Computed values

Compound, Space group, Method, Result
Mn(SO4)F, P-1, r²SCAN+U, field gradient Vzz (S) -2.17 ×10²¹ V/m²; field gradient's asymmetry (S) 0.28; quadrupole coupling size (S) 3.64 MHz; highest NQR line (S) 1.84 MHz; field gradient Vzz (F) 13.4 ×10²¹ V/m²; field gradient's asymmetry (F) 0.19
Sr2Au6Ga, Fm-3m, DFT (r2SCAN), mean Bader charge (Sr) 1.48 e; mean Bader charge (Au) -0.62 e; mean Bader charge (Ga) 0.75 e
Al2Si2O5(OH)4, Cc, r²SCAN+rVV10 shifted to the HSE06 gap, onset of direct absorption at 1 per μm 7.32 eV; calculated onset above band gap 0.19 eV; onset of direct absorption at 10 per μm 9.17 eV; direct absorption at 589 nm 0.00 per μm; efficiency of an ideal solar cell 0.5 μm thick by direct absorption 0.0 %
full-Heusler ScCo2Ga, -, DFT (r2SCAN), interband ε2 (3 eV) 13; interband ε2 (5 eV) 11
AgAl4, I4/m, DFT (r2SCAN), mean Bader charge (Ag) -1.06 e; mean Bader charge (Al) 0.26 e
YIr6Ge3Si, P-6m2, DFT (r2SCAN), field gradient Vzz (Y) -4.31 ×10²¹ V/m²; field gradient's asymmetry (Y) 0.00; field gradient Vzz (Ge) 7.08 ×10²¹ V/m²; field gradient's asymmetry (Ge) 0.86; quadrupole coupling size (Ge) 33.5 MHz; highest NQR line (Ge) 5.24 MHz
hemihedrite (Pb10ZnCr6Si2O32F2), -, DFT (r2SCAN), field gradient Vzz (Zn) -4.69 ×10²¹ V/m²; field gradient's asymmetry (Zn) 0.46; quadrupole coupling size (Zn) 13.8 MHz; highest NQR line (Zn) 3.99 MHz; field gradient Vzz (Si) -1.42 ×10²¹ V/m²; field gradient's asymmetry (Si) 0.47
rhodium oxyhydroxide (RhO(OH)), Pmn21, r²SCAN shifted to the HSE06 gap, refractive index at long wavelengths 2.65; electronic permittivity 7.03; refractive index at 589 nm 2.85; birefringence at long wavelengths 0.120; birefringence at 589 nm 0.172; Abbe number 9.8
La2Cu2Zn, Cmmm, DFT (r2SCAN), energy of formation -0.23 eV/atom
CsRbRhF6, P3m1, DFT (r2SCAN), nearest neighbours (Rh–F) 1.92 Å; nearest neighbours (Cs–F) 3.05 Å; nearest neighbours (Rb–F) 3.06 Å
CaZn2Cl6, C2/m, hybrid DFT (HSE06), calculated band gap 5.58 eV
Na3LaCe2Se6, C2/m, r²SCAN+rVV10, nearest neighbours (Ce–Se) 2.98 Å; nearest neighbours (La–Se) 3.00 Å; nearest neighbours (Na–Se) 3.04 Å
yttrium(III) selenide (Y2Se3), P21/m, r²SCAN+rVV10, volume 28.9 Å³/atom
ZrTi2Mn, Immm, DFT (r2SCAN), permittivity at 633 nm (ε1) 5.1; permittivity at 633 nm (ε2) 33
La3AsS6, Cmc21, r²SCAN+rVV10, "electrons per atom (filled shells, La 5d) 1.7; electrons per atom (filled shells, La 4f) 0.2; band centre from the valence band top (filled shells, La 4f) -1.31 eV; electrons per atom (filled shells, As 4s) 1.8; band centre from the valence band top (filled shells, As 4s) -10.29 eV; electrons per atom (filled shells, As 4p) 2.6"
Hf2N2Se, Immm, r²SCAN shifted to the HSE06 gap, refractive index at 589 nm (along a) 3.11; refractive index at 589 nm (along b) 2.68; refractive index at 589 nm (along c) 2.66